Computed values

crystal  system  theory  remark  calculated mean energy of the minority-spin Se p level in the gap (above the valence band edge) [eV]  calculated bottom of the minority-spin Se p level in the gap (above the valence band edge) [eV]  calculated top of the minority-spin Se p level in the gap (above the valence band edge) [eV]  filling of the minority-spin Se p level in the gap [%]  share on Se of the minority-spin Se p level in the gap [%]
InGaZnO4:Se (R3m, 11.1% substitution on the Ga site, [Se] = 1.4×10²¹ cm⁻³)  crystal with Ga and Zn in separate layers, periodic array of neutral dopants, at the undoped r2SCAN lattice, site symmetry m, no spin-orbit coupling  TASK on r²SCAN geometries  not checked against measurements; another form is close in energy, and other methods may prefer it  2.12  2.07  2.15  0.0  52